monoclinic PbGeSiO6 in #3, cell parameters taken from SnGeSiO6 by PBE → calculated band gap 1.56 eV
YLuAl2O6 in P-3m1 by SCAN → formation energy -3.62 eV per atom
MgO by PW91 → hole mass (harmonic mean over directions) 0.858 m_e
orthorhombic FeP2 in #58, cell parameters taken from FeAs2 by PBE → electron effective mass 1.47 electron masses
6H-ZnSe, uniaxial strain ε = -1.5% along [1-100] by RPBE → calculated smallest direct gap 1.498 eV; vs experiment: unstrained ZnSe (F-43m): band gap 2.67 eV (300 K, direct)
zinc-blende CdSe in F-43m, +1.5% uniaxial strain along [001] by PET-OMat-S (machine-learned potential) (remark: without LO-TO splitting) → highest zone-center phonon 156 cm⁻¹; vs experiment: unstrained CdSe (zincblende, F-43m): zone-centre TO phonon 169 cm⁻¹ (300 K)
monoclinic Hg3PbTe4 in #8 by MACE-MPA-0 (machine-learned potential) → formation energy -0.19 eV per atom
rhombohedral ordered Sc0.5In0.5N in #166 by LDA → volume 11.6 Å³ per atom
rhombohedral Bi2RuFeO6 in #146, under biaxial strain of +3% in the (0001) plane by AM05 → magnetic moment 0.38 μB per atom
TiGePTe2, sheet, -2% biaxial strain in its plane by PBEsol → density of states within about 0.2 eV of the Fermi level 0.501 states/eV per atom, energy relative to the unstrained cell 6.446 meV/atom, mean in-plane stress, positive in tension -2.058 N/m
MgSnO2 in P4mm by LDA → volume 16.6 Å³ per atom
NbWAl10 in P312 by PW91 (remark: doubtful) → density of states within about 0.4 eV of the Fermi level 0.288 states/eV per atom
tetragonal NaLiI6O16 in #81 by HSE06@PBE → calculated band gap 4.32 eV
hexagonal ordered Ta0.5Nb0.5N in #174, -1.5% biaxial strain in (0001), no Poisson relaxation by LAK (remark: doubtful) → density of states within about 0.4 eV of the Fermi level 0.102 states/eV per atom
monoclinic ZnTiO3 in #12, cell parameters taken from ZnSnO3 by PBE → electron effective mass 1.40 electron masses
AlW3 in Fm-3m by RPBE → density of states at the Fermi level 0.870 states/eV per atom